Simulation summary

With rev-vdW-DF2 on r²SCAN+rVV10 geometries, we obtain for W on free-standing 1L h-BN with a V_B whose 3 under-coordinated rim atoms are replaced by O (remark: the same calculation in r2SCAN+rVV10 missed its lab check; the top is a crossing of two electronic states) a transition-state energy relative to the isolated atom, for passage through the sheet of 1.41 eV and an energy relative to an adatom on the pristine sheet at the transition state for passing through of 1.76 eV.
With r²SCAN+rVV10, we obtain for lone strontium atom on a free-standing one-layer 1T-SnS₂ membrane with two S vacancies, one in each face and as near each other as possible (remark: this method missed its lab check; may not be converged) a transition-state energy relative to the isolated atom, for passage through the sheet of -2.70 eV, a transition-state energy of through-layer migration, bulk strontium as reference of -0.73 eV and an energy relative to an adatom on the pristine sheet at the transition state for passing through of 1.29 eV.
Calculations on single Re atom on freestanding monolayer h-BN with a tetravacancy (one B and its three nearest neighbours missing) with RPBE on r²SCAN+rVV10 geometries (remark: the same calculation in r2SCAN+rVV10 missed its lab check; the path didn't fully converge; a second code binds it more weakly) yield a transition-state energy relative to the isolated atom, for passage through the sheet of -2.46 eV.
Calculations on an isolated Ir adatom on free-standing graphene containing a Stone-Wales defect with RPBE on r²SCAN+rVV10 geometries (remark: the same calculation in r2SCAN+rVV10 missed its lab check; the atom heals the defect; the highest hop lies on one face, not in the crossing) yield a transition-state energy relative to the isolated atom, for passage through the sheet of 0.19 eV and an energy relative to an adatom on the pristine sheet at the transition state for passing through of 0.84 eV.